## H (Cmmm, #65), sheared by +2.25% between the [010] and [100] axes
LDA results
remark: doubtful: this method may have relaxed the cell to another structure than the given one
electron effective mass: 0.48 m_0

## Ga₂Zn₃O₆ (R3m, #160)
PBE results
electron effective mass: 0.17 m_0